Computed values

Compound; Symmetry; Case; experimental value; Method; Remark; Result
Ni2MnFe; Pmm2; -; -; HSE06; -; net magnetic moment 1.97 μB/atom
YMnRh2 intermetallic; P4/mmm; -; -; r2SCAN+SOC; -; net magnetic moment 1.20 μB/atom
CuSiF6; P-1; -; -; r2SCAN; -; "density 3.938 g/cm³; mean distance to the nearest neighbour 1.723 Å; lattice constant a 4.723 Å; lattice constant b 4.854 Å; lattice constant c 5.030 Å; mean distance from the Si site to its 6 nearest neighbours 1.698 Å"
potassium titanium bromide (K2TiBr6); I4/m; -; -; PET-OMat-S+D3(BJ) (machine-learned potential); -; volume 30.4 Å³/atom
CoGeO3; R32; -; -; SevenNet-l3i5 (machine-learned potential); without LO-TO splitting; highest zone-center phonon frequency 653 cm-1
LiCdInTe2Se; P1; P1 order with 56% unlike pairs; -; HSE06; -; calculated band gap 1.71 eV
chromium niobium vanadium oxide (Cr2NbVO8); Pmmm; -; -; PET-OMat-S (machine-learned potential); without LO-TO splitting; highest zone-center phonon frequency 798 cm-1
SiBr4; C2/c; -; -; LDA; doubtful; hole mass (harmonic mean over directions) 2.295 m_e
HfNi4Zn2Ge; P4/mmm; -; -; AM05; -; volume 12.6 Å³/atom
WPd4 intermetallic; I4/m; -; -; EAM (force field); -; volume 15.5 Å³/atom
W2CoAl3; R-3m; -; -; PBEsol; -; volume 13.5 Å³/atom
manganese iron nitride (MnFe3N4); Pc; -; -; r2SCAN; -; energy relative to the I-42m order -0.718 meV/atom
Mn4Fe8NiPt intermetallic; C2; -; -; MACE-MPA-0 (machine-learned potential); -; formation energy 0.02 eV/atom
Fe2Al3; P-3m1; on the lattice of Fe2Ga3; -; r2SCAN; -; net magnetic moment 0.86 μB/atom
HfFe2 intermetallic; Fd-3m; -; -; PBEsol; -; lowest optical phonon at the zone centre (negative if imaginary) 147.9 cm⁻¹
manganese mercury sulfide (Mn3HgS4); Pmm2; -; -; r2SCAN; not the ground state; volume 23.2 Å³/atom
La2Ni4ZnGa3; P-4m2; -1.2% uniaxial strain along [110]; -; PBEsol; -; volume 16.9 Å³/atom
titanium vanadium tantalum carbide (TiV2TaC4); P2/m; -; -; RPA@r2SCAN; -; formation energy -0.66 eV/atom
HfNi3 intermetallic; Pmmn; lattice fixed to that of NbNi3; -; PBEsol; -; "density of states within about 0.2 eV of the Fermi level 0.471 states/eV per atom; shear modulus (Hill average) 89.32 GPa; Young's modulus (Hill average) 239.3 GPa; Poisson's ratio (Hill average) 0.340; longitudinal speed of sound in a polycrystal 5.453 km/s; transverse speed of sound in a polycrystal 2.687 km/s"
Nb2FeIr intermetallic; P4/mmm; lattice fixed to that of Hf2FeIr; -; r2SCAN; -; net magnetic moment 0.53 μB/atom
HfNi4Cd intermetallic; F-43m; -; -; HSE06; -; "Poisson's ratio (Hill average) 0.318; longitudinal speed of sound in a polycrystal 4.990 km/s; transverse speed of sound in a polycrystal 2.575 km/s; elastic Debye temperature 363.3 K"
MgTe; F-43m; -0.5% biaxial strain in the (110) plane; unstrained MgTe (zincblende, F-43m): band gap = 3.4 eV (direct, low temperature); GW (G0W0@PBE); -; calculated band gap 3.70 eV
CdRbSbCl6; P312; biaxially strained by +1.2% in the (0001) plane; -; r2SCAN; -; volume 32.9 Å³/atom
NbPtIn; P-62m; -; -; r2SCAN; -; "lattice constant a 7.749 Å; lattice constant c 3.095 Å; density 12.47 g/cm³; mean distance to the nearest neighbour 2.788 Å"
C10H24P2O4; C2/m; -; -; r2SCAN+D3(BJ); doubtful: the cell isn't fully relaxed; mean electron effective mass 1.98 m_e
NiAg8 intermetallic; I4/mmm; sheared by +2.25% between the [001] and [100] axes; -; WC; doubtful: the k-mesh, or the interpolation on it, may be too coarse; density of states within about 0.2 eV of the Fermi level 0.344 states/eV per atom
barium platinum sulfide (BaPtS3); P6_3/mmc; -; -; r2SCAN; -; hole mass (harmonic mean over directions) 0.790 m_e
calcium lanthanum yttrium telluride (CaLaY2Te4); Imma; ordered Imma structure with 46% unlike-atom pairs; -; PET-OMat-S (machine-learned potential); -; formation energy -1.47 eV/atom
barium tin oxide (BaSnO3); R-3; external pressure of 10 GPa; BaSnO3 (cubic, Pm-3m) at ambient pressure: density = 7.24 g/cm³ (298 K); HSE06; -; "lattice constant a 5.585 Å; lattice constant c 16.45 Å; density 6.815 g/cm³; mean distance to the nearest neighbour 2.130 Å; shortest distance from Ba to its first shell of neighbours 2.502 Å; longest distance from Ba to its first shell of neighbours 2.731 Å"
lithium aluminum selenide (LiAlSe2); I-42d; -; -; HSE06; doubtful: it includes the strain energy of another functional's geometry; formation energy -1.25 eV/atom
A15 Cr3Ge; -; +0.5% [111] uniaxial strain; -; MACE-MPA-0 (machine-learned potential); -; volume 12.1 Å³/atom
cesium palladium nickel hydride (Cs2PdNiH6); P-3m1; -; -; HSE06; -; elastic Debye temperature 194.7 K